Calculated properties

Zn₂Sc₂O₅ (P-3m1), (10-10)-oriented surface, slab thickness = 11.0 Å by SevenNet-l3i5 (machine-learned potential) => surface energy 1.12 J/m2
Fe₂NbZrP₂ (Pmn2₁) by HSE06 => calculated band gap 0.00 eV